According to G0W0 with spin-orbit coupling, ZnIn2SnO6 [R3] has a calculated VBM–CBM gap of 3.32 eV. At the r2SCAN level, rhombohedral C2TiV2 [No. 166] shows a mass per unit volume of 5.46 g/cc, a decomposition energy (negative if stable) of 8 meV per atom, a cohesive energy per atom of 6.59 eV/atom and a D(E_F) of 0.29 per eV per atom. At the r2SCAN level, the (012) surface plane of orthorhombic B5Ir11Zn6 [No. 25] shows a surface energy per unit area of 2.06 J/m^2. At the r2SCAN level, tetragonal AlCuS4Zn2 [No. 121] shows an E_f of -0.98 eV/atom.